formula	space group	system	method	energy of formation [eV/atom]	experimental value
CoAlGeO5	Cc	no spin	r2SCAN	-2.09	-
Ni3W7O20	C2/m	-	r2SCAN	-2.00	-
orthorhombic Y3RuO7	C222_1	-	r2SCAN	-3.06	-
monoclinic Ti4GeSi3	P2_1/m	-	r2SCAN	-0.75	-
monoclinic Sc4SeS5	C2/m	-	r2SCAN	-2.07	-
monoclinic CsSbS2	C2/c	-	r2SCAN+rVV10	-0.87	-
PaGeTe	I4/mmm	-	r2SCAN	-0.84	-
Pt3Cd8	I4/mmm	no spin	r2SCAN	-0.25	-
Tl2Ba3O6	I4/mmm	-	r2SCAN	-1.94	-
tetragonal Ba2Sc4Pt3Sb4S2	P-4m2	-	r2SCAN	-1.51	-
trigonal B144O23S	P3m1	no spin	r2SCAN	-0.72	-
orthorhombic CdBe2Se3	Fdd2	-	r2SCAN	-0.83	-
orthorhombic AlIrTa2O8	Cmm2	-	PBE0	-2.52	-
MgS	P4mm	-	r2SCAN	-1.62	MgS (Fm-3m): formation enthalpy = -351.6 kJ/mol (298 K)
monoclinic Rh3Pt4As8P6	P2_1/c	-	r2SCAN	-0.62	-
cubic Mg3MoN4	I-43m	-	HSE06	-0.72	-
KNa5Ba3O6	P21/m	-	r2SCAN+rVV10	-1.92	-
monoclinic LiN3 (lithium azide)	C2/m	-	r2SCAN	-0.16	formation enthalpy = 10.8 kJ/mol (298 K)
cubic Ra4Bi3	I-43d	-	r2SCAN+rVV10	-1.03	-
monoclinic Li2ZnGeSe2S2	Pc	-	r2SCAN+rVV10	-0.96	-
rhombohedral KLiY2Ge2S6	R-3	-	r2SCAN+rVV10	-1.42	-
Cu16Al16Si4O41	Cm	-	r2SCAN+U+rVV10	-2.43	-
orthorhombic BeGa2O4	Pnma	-	HSE06	-2.21	-
Ba2Gd2W6Si6C3I	P4/mmm	-	r2SCAN	-0.46	-